Formula; Space group; Case; Method; Remark; Result
rhombohedral LaAlO3; R-3c; Mg on Al's site next to Si on Al's site, charge 0, atom: Mg with 6 O at 1.99 to 2.06 Å, part of the defect; r²SCAN ΔSCF; "such values missed their lab check, which had only other elements; the frozen core may make Mg's shifts 10 to 20% too large"; "Mg 2p BE shift referenced to the magnesium-on-aluminum defect with charge -1 0.26 eV; initial-state contribution to the Mg 2p core-level shift relative to substitutional Mg on the Al site in charge state -1 0.25 eV; core-hole screening contribution to the Mg 2p binding-energy shift with respect to substitutional Mg_Al with charge -1 0.01 eV"
alpha-Al2O3; -; magnesium–nitrogen defect pair (Mg_Al–N_O), charge +2, atom: Mg with 5 O at 1.87 to 2.13 Å and 1 N at 2.13 Å, part of the defect; r²SCAN ΔSCF; "such values missed their lab check, which had only other elements; the frozen core may make Mg's shifts 10 to 20% too large"; "Mg 2p BE shift referenced to the magnesium-on-aluminum defect with charge -1 1.80 eV; initial-state contribution to the Mg 2p core-level shift relative to substitutional Mg on the Al site in charge state -1 1.83 eV; core-hole screening contribution to the Mg 2p binding-energy shift with respect to substitutional Mg_Al with charge -1 -0.03 eV"
c-BN; -; magnesium–sulfur defect pair (Mg_B–S_N), charge 0, atom: Mg with 6 N at 1.79 to 2.44 Å, 1 S at 2.16 Å and 3 B at 2.16 Å, part of the defect; HSE06 ΔSCF on r²SCAN geometries; "such values missed their lab check, which had only other elements; the frozen core may make Mg's shifts 10 to 20% too large"; Mg 2p BE shift referenced to the magnesium-on-boron defect with charge -1 1.27 eV